First-principles data

crystal & symmetry & case & method & remark & E$_{vac}$ − E$_{F}$ [eV] \\
\hline
Zn$_{3}$Au$_{2}$Nb (101) surface & No. 123 & 11.1 Å thick & WC & - & 4.59 \\
Pt$_{3}$Fe (10$\bar{1}$0) surface & No. 194 & 9.5 Å thick & r2SCAN & - & 5.32 \\
RhRuMgSi (110) surface & No. 216 & 12.6 Å thick & r2SCAN & - & 4.34 \\
ZnMgSr$_{2}$ (11$\bar{2}$0) surface & No. 160 & 7.1 Å thick & PBEsol & - & 2.97 \\
Cu$_{2}$AuSiS$_{4}$ (100) surface & No. 121 & 8.0 Å thick & HSE06 & - & 6.63 \\
Pt$_{4}$Rh$_{3}$Cr$_{2}$ (001) surface & No. 12 & 7.6 Å thick & PBEsol & not the ground state & 4.82 \\
NiIrGe$_{2}$ (010) surface & No. 26 & 11.9 Å thick & r2SCAN & - & 4.79 \\
Ga$_{4}$V$_{2}$Hf (101) surface & No. 139 & 12.0 Å thick & PBEsol & - & 4.68 \\